{"formula": "MoFeSi", "sg": "Cmcm", "xc": "DFT (r2SCAN)", "largest atomic moment [μB]": 1.80, "magnetisation [T]": 0.00, "size of the spin polarisation at Fermi level [%]": 0.00, "lead of parallel spins over the best other order [meV per magnetic atom]": -13}
{"formula": "C3Sb5As", "sg": "P-1", "xc": "r2SCAN+rVV10", "volume [Å³/atom]": 23.7}
{"formula": "rock-salt YN", "case": "(100) surface plane", "xc": "DFT (r2SCAN)", "surface energy [J/m2]": 1.13}
{"formula": "CrAuAl₂", "sg": "P1̄, No. 2", "xc": "DFT (r2SCAN)", "volume [Å³/atom]": 15.9}
{"formula": "HfTiPd₆", "sg": "Fm3̄m, No. 225", "xc": "the RPA on formation and cohesion (on r2SCAN's orbitals)", "remark": "from hcp Ti", "formation energy by the RPA [eV per atom]": -0.81}
{"formula": "Ti₆FeC₇", "sg": "R3̄, No. 148", "case": "(32̄1̄2) surface plane", "xc": "DFT (r2SCAN)", "work function [eV]": 4.40}
{"formula": "Cu₂NbO₄F", "sg": "P4/nmm, No. 129", "xc": "DFT (r2SCAN)", "net magnetic moment [μB/atom]": 0.00}
{"formula": "Nb₅Si₂", "sg": "P2₁/m, No. 11", "xc": "DFT (r2SCAN)", "net magnetic moment [μB/atom]": 0.00}